formula & system & method & remark & shortest adsorbate–surface Cl–W distance [Å] \\
\hline
chlorine adatom on a clean tungsten (110) surface & areal density of adsorbates: 0.88 nm⁻² & rev-vdW-DF2 & - & 2.48 \\
AlMe2Cl adsorbed on bare WC(0001), ending in W & coverage 1.14 × 10¹⁴ cm⁻², molecular state & vdW-DF2 & at best metastable, as a reacted form is lower in r2SCAN+rVV10 & 2.67 \\